Computed values

formula; system; theory; remark; shortest In-Se bond distance (In coordination number 4) [angstrom]; max d(In-Se) for CN(In) = 4 [angstrom]; shortest In-Se bond distance (In coordination number 6) [angstrom]; max d(In-Se) for CN(In) = 6 [angstrom]
2D In₂Se₃ (monolayer, structure type α-In₂Se₃); at +1% biaxial strain, uniform polarization reversal at fixed lattice, at the transition state; r2SCAN+rVV10; not checked against measurements; 2.55; 2.67; 2.64; 3.21